DFT results

formula & symmetry & case & method & result \\
\hline
Al₂HfSc₃C₂ & P3m1, #156 & lattice fixed to that of Sc₃HfSn₂C₂ & LDA & density of states within about 0.2 eV of the Fermi level 0.667 states/eV per atom \\
Na2PtP2 & Cmcm & - & r²SCAN & density of states within about 0.2 eV of the Fermi level 0.066 states/eV per atom \\
Ir5CuAl4 & P4/mmm & - & LDA & density of states within about 0.2 eV of the Fermi level 0.275 states/eV per atom \\
PdNbSi & P6̄2m, #189 & - & GGA-PBEsol & density of states within about 0.2 eV of the Fermi level 0.832 states/eV per atom; shear modulus (Hill average) 104.3 GPa; Young's modulus (Hill average) 268.7 GPa; elastic constant C11 343.9 GPa; elastic constant C12 140.7 GPa; elastic constant C13 161.7 GPa \\
Au₂WNb & Pmmm, #47 & lattice fixed to that of NbWIr₂ & AM05 & density of states within about 0.2 eV of the Fermi level 0.941 states/eV per atom; mean Fermi velocity 3.828 10⁵ m/s \\
Cu₄Sc₃Si₂ & P6̄2m, #189 & lattice fixed to that of Sc₃Zn₄Si₂ & r2SCAN+SOC & density of states within about 0.2 eV of the Fermi level 0.557 states/eV per atom \\
WCo3Al2 & P4/mmm & +1.5% biaxial strain in the (001) plane, other dimensions held & MS-PBEl & density of states within about 0.2 eV of the Fermi level 0.424 states/eV per atom; energy relative to the unstrained cell 8.670 meV/atom; mean in-plane stress, positive in tension 7.713 GPa \\
Sc₄O₂SbTe & P6̄m2, #187 & - & vdW-DF2 & density of states within about 0.2 eV of the Fermi level 0.498 states/eV per atom \\